Within hybrid DFT (HSE06), N substituting for Ge at the interface between GeO2 and the Ge(001) substrate (1.55×10¹⁴ cm⁻²) (remark: another sort of site lies lower; an idealized interface; this method failed its lab check) is found to have a segregation energy from bulk Ge of -0.87 eV and a dopant-induced potential step at the GeO2/Ge interface (positive when GeO2 bands rise relative to Ge) of -0.03 eV.

Within DFT (r2SCAN), Ge substituting for Si at the NiSi(010)/Si(001) interface (1.69×10¹⁴ cm⁻²) (remark: an idealized interface; this method failed its lab check) is found to have a segregation energy from bulk Si of -0.02 eV, a segregation energy E_seg from the NiSi interior of -0.46 eV, a transfer energy from bulk Si to bulk NiSi of 0.44 eV and an electron barrier change due to interface doping, ΦBn(doped) − ΦBn(clean) of -0.01 eV.

Within DFT (r2SCAN), Si in place of Al, Ga or In at the interface of In0.5Al0.5As on In0.5Ga0.5As(001) (1.44×10¹⁴ per cm²) is found to have a segregation energy E_seg from the In0.5Ga0.5As interior of 0.03 eV, a segregation energy E_seg from the In0.5Al0.5As interior of -0.23 eV and an energy change on moving the impurity from the interior of In0.5Ga0.5As to the interior of In0.5Al0.5As of 0.27 eV.

Within DFT (r2SCAN), an interstitial chlorine atom at the interface of In0.5Al0.5As grown on (001)-oriented InP (1.43×10¹⁴ cm⁻²) (remark: a nearly equal site gives another shift) is found to have a segregation energy E_seg from the In0.5Al0.5As interior of 0.09 eV and a change in the band offsets of In0.5Al0.5As relative to InP of -0.06 eV.

Within hybrid DFT (HSE06), substitutional P on Ge or Si sites at the Ge/Si(110) interface (1.59×10¹⁴ cm⁻²) is found to have a segregation energy from bulk Si of 0.03 eV, a segregation energy from bulk Ge of -0.03 eV and a partitioning energy (bulk Ge minus bulk Si) of 0.06 eV.

Within DFT (r2SCAN), Te in place of P at the interface of Au(001) on InP(001) (0.72×10¹⁴ per cm²) (remark: the reference site may not be converged; an idealized interface; this method failed its lab check on Si and Ge) is found to have a segregation energy E_seg from the InP interior of -0.67 eV.

interfacial aluminum impurity on silicon lattice sites, CoSi2(001) on Si(001), with half a monolayer of cobalt (1.69×10¹⁴ cm⁻²) was studied in hybrid DFT (HSE06) (remark: the contact is strongly strained; an idealized interface; the same calculation in r2SCAN failed its lab check), where its segregation energy from bulk Si equals -1.39 eV, its segregation energy E_seg from the CoSi2 interior equals -0.28 eV and its transfer energy from bulk Si to bulk CoSi2 equals -1.11 eV.

Within DFT (r2SCAN), Pt substituting for Ti at the C54-TiSi2(311)/Si(111) interface (1.3×10¹⁴ cm⁻²) (remark: another sort of site lies lower; the contact is strongly strained; an idealized interface; this method failed its lab check) is found to have an impurity segregation energy at the interface with respect to bulk TiSi2 (C54) of -1.57 eV.

Within DFT (r2SCAN), interstitial oxygen segregated at the NiSi(100)/Si(111) interface (1.3×10¹⁴ cm⁻²) (remark: another sort of site lies lower; the contact is strongly strained; an idealized interface; this method failed its lab check) is found to have a segregation energy from bulk Si of -0.37 eV, a segregation energy E_seg from the NiSi interior of -2.69 eV and a transfer energy from bulk Si to bulk NiSi of 2.33 eV.

substitutional Pt on the Pd site at the Pd(001)/GaAs(001) interface (1.56×10¹⁴ cm⁻²) was studied in DFT (r2SCAN) (remark: an idealized interface; this method failed its lab check on Si and Ge), where its segregation energy from bulk Pd equals 0.02 eV and its electron barrier change due to interface doping, ΦBn(doped) − ΦBn(clean) equals 0.01 eV.

Pt in place of Ni at the interface of NiSi0.5Ge0.5(10-1) on Si0.5Ge0.5(111) (1.88×10¹⁴ per cm²) was studied in DFT (r2SCAN) (remark: an idealized interface; this method failed its lab check), where its segregation energy E_seg from the NiSi0.5Ge0.5 interior equals -0.26 eV and its electron barrier change due to interface doping, ΦBn(doped) − ΦBn(clean) equals -0.03 eV.

Within DFT (r2SCAN), Y in place of Ti at the interface of C49-TiSi2(010) on Si0.5Ge0.5(001) (0.81×10¹⁴ per cm²) (remark: an idealized interface; this method failed its lab check) is found to have an interface segregation energy relative to bulk C49-TiSi2 of -1.68 eV and an electron barrier change due to interface doping, ΦBn(doped) − ΦBn(clean) of 0.01 eV.